celestine (strontium sulphate) (Pnma, no. 62)
functional: r²SCAN+rVV10
density: 4.04 g/cc
formation energy with respect to competing phases: -330 meV atom⁻¹
atomization energy per atom: 5.22 eV atom⁻¹
observed: density = 3.97 g/cm³ (celestite, given as specific gravity)

Ca3GaN3 (Imm2, no. 44)
functional: DFT-r2SCAN
magnetic moment: 0.00 μB/atom

CaH2 (Fm-3m)
functional: DFT-r2SCAN
incompressibility: 46 GPa

LiPt2Zn (Fm-3m)
functional: DFT-r2SCAN
density: 14.39 g/cc
formation energy with respect to competing phases: 7 meV atom⁻¹
atomization energy per atom: 4.24 eV atom⁻¹
electronic density of states at the Fermi level N(EF): 0.28 per eV per atom

Mn2As2O7 (manganese(II) diarsenate) (C2/m, no. 12)
functional: r²SCAN+rVV10
max. atomic moment: 4.17 Bohr magnetons
μ0M: 0.00 T
energy of the lowest non-ferromagnetic order relative to the ferromagnetic state: -13 meV per magnetic atom

NaBaRhH6 (F-43m)
functional: DFT-HSE06
calculated energy gap: 4.37 eV

Al2TeO6 (P42/mnm, no. 136)
functional: DFT-r2SCAN
density: 5.32 g/cc
formation energy with respect to competing phases: -128 meV atom⁻¹
atomization energy per atom: 5.32 eV atom⁻¹

Ba4Ir4B3 (Cm, no. 8)
functional: DFT-r2SCAN
density: 9.41 g/cc
atomization energy per atom: 5.44 eV atom⁻¹
electronic density of states at the Fermi level N(EF): 0.373 per eV per atom

GaAsH2Cl2 (Pmmn)
functional: r²SCAN+D4
volume: 21.2 Å³/atom

Zr5RuSb3 (P-62m, no. 189), spin polarisation off
functional: DFT-r2SCAN
density: 7.98 g/cc
atomization energy per atom: 5.44 eV atom⁻¹
electronic density of states at the Fermi level N(EF): 0.693 per eV per atom

β-hafnium nitride iodide
functional: r²SCAN+D4
remark: without LO-TO splitting
maximum zone-center phonon frequency (no LO-TO splitting): 621 cm^-1

Mg3MoN4 (Pmn21, no. 31)
functional: DFT-r2SCAN
calculated EP at the smallest direct gap: 1.02 eV

Ho2Ag4InAl (P4/mmm, no. 123)
functional: DFT-r2SCAN
volume: 20.0 Å³/atom

CsMnCrBr6 (F-43m, no. 216)
functional: r²SCAN+U+rVV10
volume: 31.3 Å³/atom

LiScPdSn (F-43m, no. 216)
functional: r²SCAN+rVV10
density: 6.79 g/cc
formation energy with respect to competing phases: -95 meV atom⁻¹
atomization energy per atom: 4.28 eV atom⁻¹

CaPbSb2Br4 (P3m1)
functional: DFT-HSE06
calculated Eg^dir: 1.41 eV

LaBi2O4I (P4/mmm, no. 123)
functional: r²SCAN+rVV10
highest pure quadrupole resonance frequency of bismuth-209: 27.55 MHz

rhombohedral sodium hexafluoroarsenate(V) (R-3, no. 148)
functional: DFT-r2SCAN
electronic contribution to the dielectric constant: 1.85
wavenumber of the softest optical phonon: 83 cm^-1
highest Γ-point phonon frequency including LO–TO splitting: 745 cm^-1
partial-Hessian vibrational wavenumber of Na (other atoms frozen): 199 cm^-1

IrBr2F2 (Cmmm, no. 65)
functional: optB86b-vdW
density: 7.20 g/cc
formation energy with respect to competing phases: -57 meV atom⁻¹
electronic density of states at the Fermi level N(EF): 0.54 per eV per atom

BiHgSbS4 (Cm, no. 8)
functional: r²SCAN+rVV10
volume: 25.8 Å³/atom

La3Pd4 (R-3, no. 148)
functional: DFT-r2SCAN
magnetic moment: 0.00 μB/atom

Li4AuH3 (R-3m, no. 166)
functional: vdW-DF3-opt2
magnetic moment: 0.00 μB/atom

KBH4 (potassium tetrahydridoborate) (R3m, no. 160)
functional: DFT-r2SCAN
density: 1.08 g/cc
formation energy with respect to competing phases: 20 meV atom⁻¹
atomization energy per atom: 3.17 eV atom⁻¹
observed: KBH4 (Fm-3m): density = 1.178 g/cm³

Na2CuSbS4 (I-42m)
functional: DFT-r2SCAN
magnetic moment: 0.00 μB/atom